Calculated properties

We ran r2SCAN+rVV10 on MgSO4 in Cmcm and found that its formation energy from the elements is -2.18 eV/atom. Experiment gives it a formation enthalpy of -1284.9 kJ/mol (298 K).
We ran r2SCAN on ScHfN₂ (scandium hafnium nitride) in C2/m (slab: large) and found that its CO adsorption energy (r2SCAN) is -0.772 eV.
When Pb₂TeCl₂ in P3̄m1 is calculated with r2SCAN+rVV10, the mean atomic volume is 30.9 Å^3/atom.
When BaMn2Fe4O11 in P63/mmc is calculated with r2SCAN+U, the maximum on-site magnetic moment is 3.95 μ_B, the saturation magnetization is 0.24 T and the ferromagnetic stabilization energy relative to the lowest competing magnetic order is -99 meV per magnetic atom.
We ran r2SCAN on the (111) surface of (NH4)2NaAlF6 in Fm-3m (remark: perhaps lowered by a distortion) and found that its surface energy per unit area is 1.00 J/m2.
We ran r2SCAN on the Lu-Ru-Ir compound Lu₂RuIr₃ in P6₃/mmc and found that its spin polarization of the current (negative for minority spin) is 0.00 %, its smallest principal plasma frequency is 3.10 eV, its intraband plasma frequency maximised over crystal directions is 4.44 eV, its ρλ product is 13.3 10⁻¹⁶ Ω m², its best-axis resistivity scaling figure of merit ρ0 × λ is 9.6 10⁻¹⁶ Ω m² and its resistivity–mean free path product along the least favorable axis is 16.4 10⁻¹⁶ Ω m².
When DyAsTe in Pnma is calculated with r2SCAN (remark: no self-trapped carrier was found), the self-trapping energy EST of a hole is 0.00 eV.
We ran r2SCAN+rVV10 on Bi₂Sn₃Se₆ (bismuth tin selenide) in R3̄m and found that its shear modulus is 25 GPa and its Young's modulus E is 62 GPa.
We ran the study of a defect in HSE06 (with r2SCAN+rVV10's lattice and size correction) on V_{S} in Bi₄Sb₂S₉ in C2/c and found that its HSE06 donor charge transition level below the conduction band minimum is 0.95 eV and its HSE06 depth of the defect's deepest level from the nearer band edge is 0.95 eV.
We ran r2SCAN on Ag₁₆Hg₇Ge₈NbO₃₂ in P1 and found that its formation energy from the elements is -0.88 eV/atom.
When the (0001) surface of 1T-HfSe₂ is calculated with r2SCAN+D4, the surface energy per unit area is 0.11 J/m2.
We ran DD-r2SCANH with spin-orbit coupling on PaSbO₅ in C2/c and found that its excess of the smallest direct bandgap over the fundamental bandgap at the DD-r2SCANH level is 0.12 eV.
We ran G0W0 from r2SCAN on AgAlTe₂ (silver aluminum telluride) in I4̄2d and found that its calculated Eg (G0W0) is 2.31 eV. When AgAlTe2 (I-42d) is measured, the band gap is 2.27 eV.
When Cu₄SiP₈ in I4₁/a is calculated with the RPA on the rivals' mixture (on r2SCAN's orbitals), the energy above the mixture of competing phases (RPA) is 8 meV per atom.
We ran r2SCAN+DMFT at 600 K with a fixed double counting, paramagnetic on the Fe-Ga compound Fe₃Ga₂ in R3̄m (double counting: fixed, kelvin: 600) and found that its Eg (DMFT, paramagnetic) is 0.0 eV and its largest long-lived local moment along one axis in paramagnetic DMFT is 1.40 μ_B.
We ran r2SCAN+rVV10 on Tl2SeO4 in Pnma and found that its density ρ is 7.23 g/cm³, its energy relative to competing phases is -38 meV per atom and its E_coh is 3.62 eV/atom. In experiments on it, the density is 6.875 g/cm³.